HSE06 at r2SCAN's lattice gives a vacancy–H defect pair (V<sub>O</sub>–H<sub>i</sub>) in zircon (ZrSiO<sub>4</sub>) (defect charge +1, Cs point symmetry) (remark: the H fills the vacancy) a bond length H-Si (at the defect) of 1.524 Å.